Calculated properties

r2SCAN run on a-InZnO (In:Zn = 5:1), O atom (bonded to 3 In; to 4 In without the defect; 3.15 Å from the defect) at an O vacancy holding one H (charge -1; as H on metal; the missing O was bonded to 3 In; nearest metals In at 1.7 Å, In at 1.9 Å, In at 2.3 Å, Zn at 3.0 Å and In at 3.8 Å) (remark: not checked against measurements; a learned potential made the glass; it may ionize in a larger cell; metals trap two of the electrons, and in HSE06 such forms are almost never as stable as charge +1; without the cell's charged background, about 0.2 eV higher per unit of positive charge; with the core hole its sign may differ) finished: O 1s binding energy shift in the initial-state approximation, relative to the O mean in the pristine film = -0.28 eV, O 1s BE shift (initial state only, same atom, defective minus pristine) = -0.27 eV
optB88-vdW on rev-vdW-DF2 geometries run on unmodified ZrN (100) surface, ordered monolayer of the carboxylic acid C13H26O2 (R-COOH → RCOO* + ½ H2, R = dodecyl), packing density 4.77 molecules/nm², 1 per supercell (remark: not checked against measurements; noisy by about 0.05 eV) finished: substrate workfunction (WF) before SAM deposition = 2.71 eV